- Br1 Cl1 I1 Li3 (space group Cc): CAM-B3LYP (remark: doubtful: it includes the strain energy of another functional's geometry) energy of mixing from Li3ClI2 and Li3ClBr2 in the Imm2 structure 4.474 meV/atom
- Br3 Cl2 I1 Li6 (space group P1): HSE06 (remark: doubtful: it includes the strain energy of another functional's geometry) energy of mixing from Li3ClI2 and Li3ClBr2 in the Imm2 structure 3.605 meV/atom
- Br1 Cl2 I3 Li6 (space group P1): CAM-B3LYP (remark: doubtful: it includes the strain energy of another functional's geometry) energy of mixing from Li3ClI2 and Li3ClBr2 in the Imm2 structure 3.989 meV/atom